r2SCAN predicts that a neutral vacant Ca site in tetragonal Ca2InZn2 [P4/mbm] (simulation box of 30 atoms) has a density of states within about 0.4 eV of the Fermi level of 0.527 states/eV per atom.
PBEsol gives the (111) surface plane of cubic CeCs2I6 [Fm-3m] (slab thickness = 20.3 Å) a theoretical band gap of 0.83 eV.